Computed values

tetragonal ordered Ta0.1Nb0.9 (101) (P4/mmm), 9.6-Å-thick slab by PBEsol → electronic density of states near the Fermi level (within about 0.2 eV) 1.129 states/eV per atom
monoclinic HfTa2MoC4 (010) (C2/m), 6.3-Å-thick slab by HSE06 → electronic density of states near the Fermi level (within about 0.2 eV) 0.274 states/eV per atom
orthorhombic YScIr (001) (Pnma), 4.3-Å-thick slab by vdW-DF-C09 → electronic density of states near the Fermi level (within about 0.2 eV) 0.720 states/eV per atom
Cs2TlMnCl6 (Fm-3m), (110) surface, 14.9 Å film by r2SCAN → electronic density of states near the Fermi level (within about 0.2 eV) 0.161 states/eV per atom, spin polarisation in the vicinity of the Fermi level 100 %, max. atomic spin moment m_s 4.228 Bohr magnetons
rhombohedral SrMg2Zn2In2 (R-3m) by HSE06 → electronic density of states near the Fermi level (within about 0.2 eV) 0.244 states/eV per atom
tetragonal Ta3Pt4 (110) (I4/mmm), 11.9-Å-thick slab by optPBE-vdW → electronic density of states near the Fermi level (within about 0.2 eV) 0.547 states/eV per atom
Fe4CoSi (P4/mmm) by HSE06 → electronic density of states near the Fermi level (within about 0.2 eV) 0.231 states/eV per atom, spin polarisation in the vicinity of the Fermi level -3.53 %, max. atomic spin moment m_s 3.182 Bohr magnetons
tetragonal TiNiAl2 (110) (P4/mmm), 4.0-Å-thick slab by LDA → electronic density of states near the Fermi level (within about 0.2 eV) 0.717 states/eV per atom, spin polarisation in the vicinity of the Fermi level -17.02 %, max. atomic spin moment m_s 0.568 Bohr magnetons
Ca2Pd2Ge (C2/c) by r2SCAN+SOC → electronic density of states near the Fermi level (within about 0.2 eV) 0.505 states/eV per atom
orthorhombic CoNi (010) (Pnma), 7.9-Å-thick slab by r2SCAN → electronic density of states near the Fermi level (within about 0.2 eV) 0.785 states/eV per atom, spin polarisation in the vicinity of the Fermi level -62.82 %, max. atomic spin moment m_s 2.047 Bohr magnetons
HfTiTe4 (P2/m), sheet, 2 layers by HSE06+D3(BJ) → electronic density of states near the Fermi level (within about 0.2 eV) 0.185 states/eV per atom
Nb6VPd (I4/mmm), (100) surface, 11.4 Å film by r2SCAN+SOC → electronic density of states near the Fermi level (within about 0.2 eV) 1.032 states/eV per atom